Calculated properties

amorphous InGaZnO4, H atom (neighbours Zn at 1.64 Å (which has 3 O), In at 1.98 Å (5 O); nearest O at 2.70 and 2.76 Å) at an O vacancy holding one H (charge 0; as H on metal; the missing O was bonded to 3 In and 1 Zn; nearest metals Zn at 1.8 Å, In at 2.2 Å, In at 2.4 Å, In at 2.6 Å and Zn at 3.0 Å) | r2SCAN (remark: not checked against measurements; a learned potential made the glass; it may ionize in a larger cell; this form is never the stable one in HSE06) | isotropic ¹H hyperfine coupling 7.4 MHz | principal ¹H hyperfine value (smallest in size) 6.6 MHz | principal ¹H hyperfine value (middle in size) 6.8 MHz | principal ¹H hyperfine value (largest in size) 8.8 MHz